Simulation summary

## Mg2ScTaO6 in R3
DFT (r2SCAN) results
remark: signs depend on the cell's orientation
piezoelectric strain coefficient d11: -0.4 pC/N
piezoelectric strain coefficient d14: 2.2 pC/N
piezoelectric strain coefficient d15: 9.1 pC/N
piezoelectric strain coefficient d22: 2.6 pC/N
piezoelectric strain coefficient d31: -1.1 pC/N
piezoelectric strain coefficient d33: 1.9 pC/N

## wurtzite aluminum arsenide in #186
DFT (r2SCAN) results
remark: signs depend on the cell's orientation
piezoelectric strain coefficient d15: -0.4 pC/N
piezoelectric strain coefficient d31: -0.1 pC/N
piezoelectric strain coefficient d33: 0.0 pC/N

## AgIn5Se4S4 in P-42m
r2SCAN+rVV10 and r2SCAN results
remark: signs depend on the cell's orientation
piezoelectric strain coefficient d14: 14.1 pC/N
piezoelectric strain coefficient d36: 10.5 pC/N

## tetragonal CrGaTeO6 in #102
r2SCAN+U and HSE06 results
remark: signs depend on the cell's orientation
piezoelectric strain coefficient d15: 0.3 pC/N
piezoelectric strain coefficient d31: 0.1 pC/N
piezoelectric strain coefficient d33: -0.2 pC/N

## triclinic CoTi3Sn2P6O24 in #1
r2SCAN+U and HSE06 results
remark: signs depend on the cell's orientation
piezoelectric strain coefficient d31: -2.7 pC/N
piezoelectric strain coefficient d32: -1.8 pC/N
piezoelectric strain coefficient d33: -4.1 pC/N
piezoelectric strain coefficient d34: -0.5 pC/N
piezoelectric strain coefficient d35: 1.1 pC/N
piezoelectric strain coefficient d36: 0.0 pC/N

## CaHPO4·2H2O in Cc
r2SCAN+rVV10 and r2SCAN results
remark: signs depend on the cell's orientation
piezoelectric strain coefficient d11: 2.1 pC/N
piezoelectric strain coefficient d12: -0.4 pC/N
piezoelectric strain coefficient d13: 0.6 pC/N
piezoelectric strain coefficient d15: 1.8 pC/N
piezoelectric strain coefficient d24: -1.4 pC/N
piezoelectric strain coefficient d26: 2.0 pC/N

## InP3O9 in Cc
DFT (r2SCAN) results
remark: signs depend on the cell's orientation
piezoelectric strain coefficient d31: 1.1 pC/N
piezoelectric strain coefficient d32: -2.2 pC/N
piezoelectric strain coefficient d33: 3.5 pC/N
piezoelectric strain coefficient d35: 4.7 pC/N

## monoclinic hafnium pentatelluride (HfTe5) in #8
r2SCAN+rVV10 and r2SCAN results
remark: signs depend on the cell's orientation
piezoelectric strain coefficient d11: -1.7 pC/N
piezoelectric strain coefficient d12: -3.5 pC/N
piezoelectric strain coefficient d13: -8.8 pC/N
piezoelectric strain coefficient d15: -54.1 pC/N
piezoelectric strain coefficient d24: -34.4 pC/N
piezoelectric strain coefficient d26: -84.1 pC/N